DFT results

[r²SCAN+rVV10] clean (0001) facet of Ru, reaction MeSO3H → O3SMe* + H* (by O-H scission; MeSO3H = methanesulfonic acid), supercell area of 1.01 nm²: Bader charge of the reacting O atom at the transition state = -1.29 e, Bader charge of the reacting H atom at the transition state = 0.35 e
[r²SCAN+rVV10] amorphous SiO2 with 4.1 OH per nm², reaction O-H* + Mo(MeCp)(CO)2(NO) → O-Mo(CO)2(NO)* + MeCpH (Mo(MeCp)(CO)2(NO) = dicarbonyl(methylcyclopentadienyl)(nitrosyl)molybdenum) at a full inhibitor layer of bis(dimethylamino)dimethylsilane (bound by SiMe2(NMe2)2 + H* → SiC4H12N* + C2H7N; 2.1 per nm²), less one molecule per cell,, 1.45 nm² cell (remark: an unconfirmed saddle; one patch of a glass that a learned potential made; the reference layer relaxed to a lower form; the slab has a lower form): Bader charge of the reacting O atom at the transition state = -1.45 e, Bader charge of the reacting H atom at the transition state = 0.61 e, Bader charge of the reacting Mo atom at the transition state = 1.62 e, Bader charge of the reacting C atom at the transition state = -0.13 e
[r²SCAN+rVV10] pristine TiN(100), reaction [CH3O]* + Mo(cht)(CO)3 → [CH3O]Mo(cht)(CO)2* + CO (Mo(cht)(CO)3 = tricarbonyl(cycloheptatriene)molybdenum) at a full inhibitor layer of trimethoxy(propyl)silane (bound by Si(nPr)(OMe)3 → SiC5H13O2* + CH3O*; 1.7 per nm²), less one molecule per cell,, supercell area of 1.78 nm² (remark: a spectator ligand has slipped on or left its metal; an unconfirmed saddle): Bader charge of the reacting O atom at the transition state = -1.19 e, Bader charge of the reacting Mo atom at the transition state = 1.37 e, Bader charge of the reacting C atom at the transition state = 0.57 e
[r²SCAN+rVV10] a-HfO2 (6.7 OH/nm²), reaction O-H* + HfCp(OMe)3 → O-Hf(OMe)3* + CpH (HfCp(OMe)3 = (cyclopentadienyl)trimethoxohafnium) at a full inhibitor layer of acetic acid (bound by AcOH + OH* → C2H3O2* + H2O; 6.7 per nm²), less one molecule per cell,, supercell area of 1.19 nm² (remark: a surface atom is drawn up, over an unknown barrier; an unconfirmed saddle; one patch of a glass that a learned potential made): Bader charge of the reacting O atom at the transition state = -1.31 e, Bader charge of the reacting H atom at the transition state = 0.35 e, Bader charge of the reacting Hf atom at the transition state = 2.62 e, Bader charge of the reacting C atom at the transition state = -0.19 e
[r²SCAN+rVV10] bare Mo(110), reaction [C5H7O2]* + MoF6 → F* + [C5H7O2]MoF5* at a full inhibitor layer of acetylacetone (enol) (bound by Hacac → C5H7O2* + ½ H2; 3.3 per nm²), 1.54 nm² cell: Bader charge of the reacting O atom at the transition state = -1.22 e, Bader charge of the reacting F atom at the transition state = -0.74 e
[r²SCAN+rVV10] amorphous Al2O3 with 7.2 OH per nm², reaction O-H* + MoO2Cl2 → O-MoO2Cl* + HCl at a full inhibitor layer of (dimethylamino)dimethyl(octyl)silane (bound by SiMe2(nOct)(NMe2) + H* → SiC10H23* + C2H7N; 2.7 per nm²), 1.11 nm² cell (remark: an unconfirmed saddle; one patch of a glass that a learned potential made; the slab has a lower form): Bader charge of the reacting O atom at the transition state = -1.42 e, Bader charge of the reacting H atom at the transition state = 0.47 e, Bader charge of the reacting Mo atom at the transition state = 2.59 e, Bader charge of the reacting Cl atom at the transition state = -0.57 e
[r²SCAN+rVV10] bare W(110), reaction C6H9* + H2O → BuCCH + OH* at a full inhibitor layer of 1-hexyne (bound by BuCCH → C6H9* + ½ H2; 5.4 per nm²), 1.48 nm² cell: Bader charge of the reacting O atom at the transition state = -1.21 e, Bader charge of the reacting H atom at the transition state = 0.50 e
[r²SCAN+rVV10] wurtzite CoO(0001) with 5.7 bridging OH per nm² (a model of cobalt's native oxide), reaction O-H* + MoO2Cl2 → O-MoO2Cl* + HCl at a full inhibitor layer of 3-hexyne (bound by hexyne + H* → C6H11*; 2.8 per nm²), less one molecule per cell,, 1.40 nm² cell: Bader charge of the reacting O atom at the transition state = -1.12 e, Bader charge of the reacting H atom at the transition state = 0.51 e, Bader charge of the reacting Mo atom at the transition state = 2.63 e, Bader charge of the reacting Cl atom at the transition state = -0.61 e
[r²SCAN+rVV10] a-InGaZnO4 (6.9 OH/nm²), reaction O-H* + HfCp(NMe2)3 → O-Hf(C5H5)(NMe2)2* + HNMe2 (HfCp(NMe2)3 = (cyclopentadienyl)tris(dimethylamido)hafnium), supercell area of 1.16 nm² (remark: one patch of a glass that a learned potential made; the slab has a lower form): Bader charge of the reacting O atom at the transition state = -1.31 e, Bader charge of the reacting H atom at the transition state = 0.60 e, Bader charge of the reacting Hf atom at the transition state = 2.42 e, Bader charge of the reacting N atom at the transition state = -1.23 e
[r²SCAN+rVV10] amorphous WO3 with 4.1 OH per nm² (a model of tungsten's native oxide), carrying the product of O-H* + Ru(EtCp)(NC4H4) → O-Ru(EtCp)* + pyrrole, reaction Ru(EtCp)* + H2 → RuH(EtCp)* + H* (with that H on an atom that held the fragment), supercell area of 1.46 nm² (remark: one patch of a glass that a learned potential made; the reference surface relaxed to a lower form): Bader charge of the reacting O atom at the transition state = -1.12 e, Bader charge of the reacting Ru atom at the transition state = 0.83 e
[r²SCAN+rVV10] a-TiO2 (4.1 OH nm⁻²) bearing O-Ru(dmpd)* from O-H* + Ru(dmpd)2 → O-Ru(dmpd)* + Hdmpd, reaction Ru(dmpd)* + H2 → RuH(dmpd)* + H* (with that H on an atom that held the fragment), supercell area of 1.46 nm² (remark: one patch of a glass that a learned potential made; the precursor's own reaction is doubtful): Bader charge of the reacting O atom at the transition state = -1.03 e, Bader charge of the reacting Ru atom at the transition state = 0.83 e